DFT results

formula  space group  case  method  remark  result
Na3La3S3Te2Se  Cm  -  PBEsol  -  hole mass (harmonic mean over directions) 0.804 m_e; shear modulus (Hill average) 19.34 GPa; Young's modulus (Hill average) 49.03 GPa; Poisson's ratio (Hill average) 0.268; longitudinal speed of sound in a polycrystal 3.670 km/s
ZrSn2S5Se  #156  -  LDA  -  hole mass (harmonic mean over directions) 0.563 m_e; shear modulus (Hill average) 25.93 GPa; Young's modulus (Hill average) 64.59 GPa; elastic constant C11 140.6 GPa; elastic constant C12 34.07 GPa
MgBeGe2As4  #82  -  PBEsol+D3  -  hole mass (harmonic mean over directions) 0.170 m_e
ordered Sn0.25Ge0.125Si0.625  #160  -  r²SCAN  doubtful: the gap is so narrow that the bands may be inverted  hole mass (harmonic mean over directions) 0.145 m_e
ordered Cs0.5Rb0.5O  #44  -  r²SCAN  -  hole mass (harmonic mean over directions) 2.006 m_e
Rb5NaS2Te  #123  -  TM  doubtful  hole mass (harmonic mean over directions) 2.441 m_e
SrRuTeO6  #149  -  mBJ  -  hole mass (harmonic mean over directions) 3.290 m_e; largest spin moment on one atom 1.550 μB
MgGeZn2S2O2  #25  -  r²SCAN  -  hole mass (harmonic mean over directions) 1.196 m_e; highest zone-centre vibration of the computed cell 533.1 cm⁻¹
Zr4PdPt3Ge4  #215  -  OFR2  -  hole mass (harmonic mean over directions) 0.414 m_e
ordered Cd0.25Hg0.25Zn0.5Te  #115  -  PBEsol  -  hole mass (harmonic mean over directions) 0.097 m_e; shear modulus (Hill average) 18.17 GPa; Young's modulus (Hill average) 48.13 GPa; elastic constant C11 74.11 GPa; elastic constant C12 24.41 GPa
SrCa2Bi2  P-3m1  -  r²SCAN  -  hole mass (harmonic mean over directions) 0.343 m_e
Cd2SnS3  #164  -  mBJ  -  hole mass (harmonic mean over directions) 0.627 m_e
Cd3Ge3S2Se2Te2  #8  -  r²SCAN  doubtful: the gap is so narrow that the bands may be inverted  hole mass (harmonic mean over directions) 0.293 m_e
Ba3Ta2O8  #166  -  PBEsol  doubtful  hole mass (harmonic mean over directions) 3.454 m_e
ordered Cs0.25Rb0.5K0.25F  #44  -  HSE06  doubtful  hole mass (harmonic mean over directions) 3.740 m_e
Sr3Ca3GeO8  #12  -  r²SCAN+D3(BJ)-ATM  doubtful  hole mass (harmonic mean over directions) 1.184 m_e
Ga2Si2O7  #12  -  mBJ  doubtful  hole mass (harmonic mean over directions) 2.019 m_e
ordered In0.6Al0.4P0.8As0.2  #160  -  optB88-vdW  -  hole mass (harmonic mean over directions) 0.214 m_e
GaAl3As3Sb  Pmm2  -  PBEsol  -  hole mass (harmonic mean over directions) 0.174 m_e; shear modulus (Hill average) 36.68 GPa; Young's modulus (Hill average) 92.82 GPa; Poisson's ratio (Hill average) 0.265; Vickers hardness (empirical estimate) 5.539 GPa
HgV2O6  Amm2  -  r²SCAN  doubtful  hole mass (harmonic mean over directions) 2.166 m_e
Ba2SrB2O6  #166  -  AM05  doubtful  hole mass (harmonic mean over directions) 1.685 m_e
ordered Sc0.5Al0.5N  #160  at 8 gigapascals  LDA  doubtful  hole mass (harmonic mean over directions) 3.501 m_e
CdGa2Se2  #166  -  PBEsol  -  hole mass (harmonic mean over directions) 0.498 m_e; shear modulus (Hill average) 9.61 GPa; Young's modulus (Hill average) 25.22 GPa; elastic constant C11 68.91 GPa; elastic constant C12 17.85 GPa
MgAl2HfN4  #10  -  r²SCAN  -  hole mass (harmonic mean over directions) 0.488 m_e; highest zone-centre vibration of the computed cell 750.6 cm⁻¹
YGeNO2  Imma  -  PBEsol  -  hole mass (harmonic mean over directions) 0.725 m_e
RbMg4Sb3  #166  -  r²SCAN+D4  -  hole mass (harmonic mean over directions) 0.311 m_e
K2GaBiO4  P2/m  -  PBEsol  -  hole mass (harmonic mean over directions) 1.009 m_e; shear modulus (Hill average) 40.96 GPa; Young's modulus (Hill average) 106.7 GPa; Poisson's ratio (Hill average) 0.302; longitudinal speed of sound in a polycrystal 4.935 km/s
CaTlSCl  #160  -  rVV10  -  hole mass (harmonic mean over directions) 0.648 m_e; shear modulus (Hill average) 13.60 GPa; Young's modulus (Hill average) 35.28 GPa; elastic constant C11 53.60 GPa; elastic constant C12 20.49 GPa
NaInS2  #164  -  TASK  -  hole mass (harmonic mean over directions) 0.761 m_e
ordered Cd0.5Mg0.5Se0.25Te0.75  #160  -  r²SCAN  -  hole mass (harmonic mean over directions) 0.341 m_e
RbAlC2O6  #148  -  PBEsol  doubtful  hole mass (harmonic mean over directions) 3.905 m_e
TlNO3  #160  -  PBEsol  doubtful  hole mass (harmonic mean over directions) 3.279 m_e